First-principles data

am-SiO2 with a surface F concentration of 4.1 at./nm², O atom (in C4H8O; bonded to C, and to Si of the surface) of reacted butanal (inserted into a surface Si-O bond), adsorption density 0.69 nm⁻²
functional: HSE06 ΔSCF on r2SCAN+rVV10 geometries
remark: its lab check passed, but had no case like this; one small patch, and a learned potential made the glass; the surface is metastable, as it has a lower form; other products may be lower
core-level O 1s binding energy (from the vacuum level of the adsorbate-free surface, calibrated to one measured line): 538.43 eV
core-level O 1s binding-energy shift (relative to the substrate's own line): -0.37 eV